Hf2Zr2S5Se3 (P3m1), neutral S vacancy (site 2 of 5), 36-atom cell by r2SCAN+D3(BJ) (remark: doubtful: the moment doesn't fit the electron count, so bands are partly filled on this k-mesh) → calculated widest gap near the Fermi level 0.388 eV, calculated gap between filled and empty levels 0.000 eV
NbRh (010) surface (P2₁/m), thickness t = 6.8 Å by DFT-r2SCAN → mean distance to the nearest neighbour 2.602 Å, distance between the film's outermost nuclei 4.525 Å, shortest distance between two atoms 2.600 Å
Ge11Si (C2), Ga substituting for Ge (site 1 of 6), 1 in 44 by rev-vdW-DF2 (remark: doubtful: it includes the strain energy of another functional's geometry) → substitution energy -0.1 eV
BaCu₂Si (100) surface (Pmmn), thickness t = 8.3 Å by DFT-r2SCAN → work function 2.9 eV